Computed values

r²SCAN+rVV10 gives UZrSe4 in C2/m a U magnetic moment of 1.97 μ_B and a Zr magnetic moment of 0.04 μ_B.